Computed values

AgCuAl2Te4 (I-4) / r²SCAN+rVV10 / C11: 73.1 GPa / C12: 43.9 GPa / C13: 45.8 GPa / C33: 72.0 GPa / C44: 28.9 GPa / C66: 29.3 GPa
La₂MoN₄ (P2₁/c) / r²SCAN / V/N: 16.1 Å3/atom
AgGa4 (Imma) / r²SCAN / g(E_F): 0.35 per eV per atom
Hf₈Rh₂O (C2/m) / r²SCAN / interband ε_2 averaged over 800–2500 nm: 42
RbTl₂AuO₂ (Pnnm) / r²SCAN+rVV10 shifted to the HSE06 gap / calculated absorption onset energy minus bandgap: 0.22 eV / direct-transition absorption onset at α = 10 × 10⁴ cm⁻¹: 2.86 eV / coefficient of direct absorption for 589 nm light: 2.7 per μm / theoretical maximum power conversion efficiency of a 0.5 μm thick solar cell from direct absorption: 23.9 %
ordered Ba₀.₅Sr₀.₅Sb (P6̄2m) / r²SCAN+rVV10 / electron effective mass: 0.25 m_e
RbGaSnF₆ (P3) / r²SCAN / electron effective mass in the ab plane: 0.78 m_e / electron effective mass m_e* along the c direction: 1.3 m_e
LaPd₄Zn₂Al (R3̄m) / r²SCAN / free-carrier plasma energy without interband screening: 5.04 eV / smallest eigenvalue of the unscreened plasma frequency tensor: 4.42 eV / lowest bulk plasmon energy: 11.51 eV / plasmonic figure of merit −ε′/ε″ at 633 nm: 1.1 / solar absorptance at zero transmittance: 31 % / visible light transmission (VLT) through a 10 nm film: 40 %
K₄Nb₂OS₁₀ (Pca2₁) / r²SCAN+rVV10 shifted to the HSE06 gap / n(0): 2.24 / high-frequency dielectric constant: 5.02 / refractive index at 589 nm: 2.41 / birefringence in the long-wavelength limit: 0.105 / birefringence (λ = 589 nm): 0.122 / direct-transition absorption onset at α = 1 × 10⁴ cm⁻¹: 2.55 eV
Tl2CuCoO4 (Fddd) / r²SCAN+U+rVV10 / Θ_CW: -4.3 K
Ag₂ZnSiO₄ (I4̄) / r²SCAN / bulk-to-shear modulus ratio: 7.86 / longitudinal sound velocity: 4.79 km/s / shear wave velocity: 1.58 km/s / mean sound speed: 1.80 km/s / Debye temperature θ_D: 228 K / lower limit of lattice thermal conductivity: 0.80 W/(m K)
Zr3Co7Cu2 (R-3m) / r²SCAN / intraband plasma frequency: 2.91 eV / Fermi velocity v_F (rms): 2.76 ×10⁵ m/s / ρ_0λ product: 17.1 ×10⁻¹⁶ Ω m² / ω_p,min: 2.40 eV / Drude plasma energy (maximum over directions): 3.13 eV / ρλ product along the best axis: 15.1 ×10⁻¹⁶ Ω m²